Simulation summary

Crystal; Space group; Theory; Remark; Magnetic moment [μB/atom]
Sr5Ti2N6; C2/c, monoclinic; r2SCAN meta-GGA; -; 0.00
Nb3WSe8; Cm, monoclinic; r2SCAN+rVV10; the magnetic order is undecided; 0.08
Pd2AuSn2; P3m1, trigonal; DFT-LDA; -; 0.00
Mg3Ag2; R-3m, rhombohedral; r2SCAN meta-GGA; -; 0.00
reidite-type HfSiO4; -; r2SCAN+rVV10; -; 0.00
Y3Zn2Al; P-3m1; r2SCAN+rVV10; -; 0.00
perovskite SmInO3; -; r2SCAN+rVV10; 4f moments left out; 0.00
Ti3VN; P2/m, monoclinic; r2SCAN meta-GGA; -; 0.31
Sc3RuC4; Immm, orthorhombic; r2SCAN+rVV10; -; 0.00
Ag2AuSbS4; I-42m; HSE06 hybrid DFT; -; 0.00
Ce3AlN; Pm-3m, cubic; DFT (PBEsol); -; 0.41
AgBi4S7; Cm; r2SCAN+rVV10; -; 0.00
Sr23Ca8HoO32; P4/mmm; r2SCAN0; 4f moments left out; 0.00
Ni5Zn2Sb; I4/mmm, tetragonal; r2SCAN meta-GGA; -; 0.00
ordered Sn0.25Ge0.5Si0.25; I-42d, tetragonal; HSE06 hybrid DFT; -; 0.00
Y3InO6; Ia-3, cubic; r2SCAN+rVV10; -; 0.00